First-principles data

reaction TiF4* + Al* -> TiF3* + AlF* on aluminum-terminated Al3Ti(110) precovered with 17.1 Al/nm², lateral cell area: 1.4 nm²
functional: rev-vdW-DF2
remark: this method missed its lab check on clean surfaces' barriers; a structure isn't fully relaxed; the surface itself rearranges; the clean surface's value is doubtful; the barrier may be too low, as DFT didn't follow the whole path; DFT didn't follow the whole path; it binds differently on the clean surface
ΔETS relative to the clean surface (gas-phase reference for both): 1.33 eV

reaction NbCl5* → NbCl4* + Cl* on Si-terminated NbSi2(10-12) precovered with 7.8 Cl per nm², lateral cell area: 1.53 nm²
functional: optB88-vdW//rev-vdW-DF2
remark: the same calculation in rev-vdW-DF2 missed its lab check on clean surfaces' barriers; the layer has a lower arrangement that the search missed; the saddle has no imaginary mode on a rigid slab; the surface itself rearranges; the layer rearranges into a higher form than its reference, and a lower one may exist; it binds differently on the clean surface
ΔETS relative to the clean surface (gas-phase reference for both): 4.17 eV

reaction Ir(acac)(CO)2* → Ir(CH3C(O)CC(CH3)O)(CO)2* + H* on Ir(111) precovered with 15.5 Zn per nm², 1.61 nm² cell, acac: acetylacetonate
functional: RPBE//rev-vdW-DF2
remark: it binds differently on the clean surface
ΔETS relative to the clean surface (gas-phase reference for both): 3.63 eV

reaction MoO2Br2* + Zn* → MoO2Br* + ZnBr* on Mo(110) precovered with 14.3 Zn per nm², lateral cell area: 1.12 nm²
functional: r²SCAN+rVV10//rev-vdW-DF2
remark: the same calculation in rev-vdW-DF2 missed its lab check on clean surfaces' barriers; the clean surface's value is doubtful; the top lies below the separated reactants or products
ΔETS relative to the clean surface (gas-phase reference for both): 3.49 eV